BeMg4S4Te (space group #160) | HSE | calculated smallest direct gap 1.940 eV | hole mass (harmonic mean over directions) 0.413 m_e
Ru2CuAl (space group #123) | PET-OMAD-S (machine-learned potential) | shear modulus (Hill average) 87.22 GPa | Young's modulus (Hill average) 230.7 GPa | elastic constant C11 382.5 GPa | elastic constant C12 78.63 GPa | elastic constant C13 189.1 GPa | elastic constant C33 267.9 GPa
MgZn2Ge3 (space group #65) | r²SCAN | volume 17.4 Å³ per atom
Zr3AlC (space group Pm-3m) | HISS | volume 18.2 Å³ per atom
In2AlAs2Sb (space group I-4m2), at 6 GPa | mBEEF | calculated smallest direct gap 0.830 eV
Ti2CuGe (space group #123) | GGA-PBEsol | lowest optical phonon at the zone centre (negative if imaginary) 120.9 cm⁻¹
Na2MgHgF6 (space group R3), +0.5% uniaxial strain along [1-100] | evGW0@r2SCAN | calculated smallest direct gap 7.154 eV
Al2AsSb (space group P3m1), at 0.5 GPa | TASK | calculated band gap 1.64 eV
BaPbF4 (space group #123) | r2SCAN+rVV10 | hole mass (harmonic mean over directions) 2.527 m_e
SrH2PbO2Br2 (space group #8) | r²SCAN | calculated band gap 3.68 eV
AuCuAl2Se4 (space group #82) | HSE | calculated smallest direct gap 1.758 eV
MgPtPdGa (space group #47) | r²SCAN | density 10.99 g/cm³ | mean distance to the nearest neighbour 2.696 Å | lattice constant a 3.534 Å | lattice constant b 4.073 Å | lattice constant c 4.151 Å | mean distance from the Ga site to its 12 nearest neighbours 2.777 Å
CrSn2 (space group #180) | TASK (remark: not the ground state) | net moment 1.39 μB per atom
PtNiCu2 (space group #123) | PET-OMat-S (machine-learned potential) | volume 12.6 Å³ per atom
Ti6Al3CN2 (space group #12), at the lattice parameters of Hf6Al3CN2 | r²SCAN | mean distance to the nearest neighbour 2.385 Å | mean distance from the Ti site to its 3 nearest neighbours 2.155 Å
Cs2BiOF5 (space group #107) | SevenNet-l3i5 (machine-learned potential) | volume 24.2 Å³ per atom
TiSi4C5 (space group I-4) | GFN1-xTB (tight binding) | shear modulus (Hill average) 95.79 GPa | Young's modulus (Hill average) 244.8 GPa | elastic constant C11 287.8 GPa | elastic constant C12 123.4 GPa | elastic constant C13 140.1 GPa
ZrNbC2 (space group #166) | PET-OMat-S (machine-learned potential) | energy of formation -0.75 eV per atom
Au3NbS3Te (space group R3m) | r²SCAN | hole mass (harmonic mean over directions) 0.472 m_e | highest zone-centre vibration of the computed cell 379.1 cm⁻¹
ZrTeH2 (space group R-3m) | rVV10 | elastic constant C44 8.77 GPa | Poisson's ratio (Hill average) 0.279
Co2SbAsO2 (space group #4) | HSE | calculated smallest direct gap 2.193 eV
V3N2 (space group #167) | MACE-MPA-0 (machine-learned potential) (remark: without LO-TO splitting) | top optical phonon 518 cm⁻¹
Ag2CuSbSe4 (space group #82) | r²SCAN | energy of formation -0.19 eV per atom
ordered Ge0.25Si0.75 (space group #148), uniaxial [0001] strain of +1% | optB86b-vdW | density of states within about 0.2 eV of the Fermi level 0.093 states/eV per atom